[HSE06 hybrid DFT] Fe4Pd4Ni(110) slab [I4/mmm], d_slab = 11.4 Å (remark: doubtful: it includes the strain energy of another functional's geometry): γ_surf = 1.41 J/m²
[r2SCAN meta-GGA] MgBeZn2O4 [I-42m], (100) surface, 8.8 Å film: γ_surf = 2.91 J/m²
[HSE06 hybrid DFT] thortveitite-type scandium digermanate [C2/m], silver atom occupying a scandium lattice site (Ag_Sc), 25% Ag-doped: a-axis lattice constant = 6.331 Å, b-axis lattice constant = 8.903 Å, unit-cell edge length c = 4.930 Å, mean dopant–neighbour distance over the 6 closest atoms = 2.154 Å, change in average atomic volume = -0.235 %
[HSEsol] ZrTi2C3 [I4/mmm]: theoretical bandgap energy = 0.00 eV
[r2SCAN meta-GGA] Cs2Ni3Te4 [Fmmm], (110) surface, 5.7 Å film: mean nearest-neighbour distance = 2.719 Å, distance between the top and bottom atomic planes of the slab = 4.336 Å, min. internuclear distance = 2.317 Å
[N12] Ba2YPd3Sb4 [C222], tin atom occupying an antimony lattice site (Sn_Sb) (site 2 of 3), substitution level 1/12: mean density of states in a window of roughly ±0.4 eV centred on EF = 0.415 states/eV per atom
[MS1] TiTa6W5 [Immm], neutral antisite titanium on the tantalum sublattice (Ti_Ta) (next to 1 Ti and 7 W), 24-atom simulation cell, with respect to the elemental phases (remark: doubtful: it includes the strain energy of another functional's geometry): defect formation energy = 0.28 eV
[r2SCAN+rVV10] PdPtSn [P-62m], gallium atom occupying a platinum lattice site (Ga_Pt), substitution level 1/9: mean density of states in a window of roughly ±0.4 eV centred on EF = 0.260 states/eV per atom
[DFT (PBEsol)] CdHg2S3 [Cc]: minimum optical phonon frequency ω_min at the Γ point (imaginary modes negative) = 24.94 1/cm
[CAM-B3LYP] SrB2PbS6 [P-1]: theoretical bandgap energy = 3.79 eV
[r2SCAN meta-GGA] In4AlP4Sb [Cm], neutral Al interstitial, 30-atom cell, from the pure elements (remark: doubtful): defect formation energy = 2.64 eV
[HSE06 hybrid DFT] ZnN6 [C2]: theoretical largest Eg near the Fermi energy = 5.258 eV, theoretical energy separation between the highest filled and lowest empty states = 5.258 eV
[PET-MAD-S 1.6 (machine-learned potential)] Sc4PAsBi2 [P2/m], neutral scandium vacancy (V_Sc) (next to 2 As, 3 Bi and 1 P), 32-atom simulation cell, with respect to the elemental phases: defect formation energy = 3.30 eV
[HSE06 hybrid DFT] Ca2AgIn [Fm-3m], neutral In-on-Ag antisite, 32-atom cell: mean density of states in a window of roughly ±0.4 eV centred on EF = 0.486 states/eV per atom
[AM05] PdAu4Ag4(110) slab [I4/mmm], d_slab = 12.2 Å: electron work function = 4.43 eV
[DFT (PBEsol)] Cu2ZnSiSSe3 [P1], neutral selenium vacancy (V_Se) (site 1 of 2), 40-atom simulation cell, with respect to the elemental phases: defect formation energy = 2.71 eV
[PBEsol+DMFT] Pd2Ni6N, (111)-oriented film, roughly 8 angstroms thick, using the ordered phase's crystallographic axes, outermost nickel atoms replaced by vanadium: max. long-lived d moment (PM state) = 0.765 Bohr magnetons, maximum instantaneous local moment of a d shell = 2.092 Bohr magnetons, quasiparticle mass enhancement = 1.716
[HISS] Sn2GeS2Se4 [C2/m], freestanding sheet, 1L: theoretical bandgap energy = 1.42 eV
[r2SCAN+D3(BJ)] ordered ReS0.5Te1.5 [P-1], selenium atom occupying a sulfur lattice site (Se_S), substitution level 1/6: a-axis lattice constant = 6.907 Å, b-axis lattice constant = 6.984 Å, unit-cell edge length c = 7.091 Å, mean dopant–neighbour distance over the 3 closest atoms = 2.469 Å, change in average atomic volume = 0.489 %
[HSE06 hybrid DFT] BaMnRhP2 [I-4m2]: mean density of states in a window of roughly ±0.2 eV centred on EF = 0.345 states/eV per atom
[r2SCAN meta-GGA] Ba2InO3F [P4/nmm]: a-axis lattice constant = 4.182 Å, unit-cell edge length c = 13.91 Å, D_calc = 6.230 g cm⁻³, mean nearest-neighbour distance = 2.341 Å, min. internuclear distance = 2.116 Å
[r2SCAN meta-GGA] ScHf2ZrN4 [P2/m], neutral nitrogen vacancy (V_N) (next to 3 Hf, 1 Sc and 2 Zr), 32-atom simulation cell: average outward displacement of the defect's nearest neighbors = 0.049 Å, largest displacement magnitude among host-lattice atoms = 0.080 Å
[r2SCAN+SOC] diindium selenide(0001) slab [P6_3/mmc], d_slab = 22.5 Å: γ_surf = 0.20 J/m²
[HISS] RaAg2SnSe4(001) slab [I222], d_slab = 8.5 Å: EA = 3.65 eV